formula, case, functional, remark, result
"ClF3 adsorption complex on O-terminated TiN(111), with the O overlayer continuing the N sublattice at 1 ML and one third of its atoms bonded to H", "coverage 1.08 per nm², reacted: split into Cl (on Ti), 2 × F (on Ti) and HF (with H from the surface, unbound), 3 Cl-F bonds opened", r²SCAN+rVV10, an idealized termination, "shortest interfacial Cl-Ti bond, adsorbate Cl to substrate Ti 2.24 Å; shortest interfacial F-Ti bond, adsorbate F to substrate Ti 1.78 Å; shortest interfacial F-H bond, adsorbate F to substrate H 0.93 Å; d_min(H···F) for O-H···F hydrogen bonds donated by the surface 1.80 Å"
ClF3 on clean C54-TiSi2(001), "coverage 0.64 per nm², reacted: split into Cl (on Ti) and 3 × F (on Ti), 3 Cl-F bonds opened", optB88-vdW, "the thin slab distorts; the surface is metastable, as it has a lower form", "shortest interfacial Cl-Ti bond, adsorbate Cl to substrate Ti 2.25 Å"
adsorbed HfCl4 on clean anatase-TiO2(001), "undissociated, 0.78 molecules/nm²", r²SCAN+rVV10, the real surface's reconstruction is left out; a bond of the surface opens, "shortest interfacial Cl-Ti bond, adsorbate Cl to substrate Ti 2.34 Å; shortest interfacial Hf-O bond, adsorbate Hf to substrate O 1.98 Å; largest adsorption-induced change in Hf-Cl bond length 0.352 Å"